{"formula": "YNiSn", "sg": "Pnma", "xc": "DFT-r2SCAN", "% change in a per 1% change in cell volume": 0.43, "per cent change in b-axis length for a unit-cell volume change of 1 per cent": 0.32, "axial strain εc (%) at a volume strain of 1%": 0.25}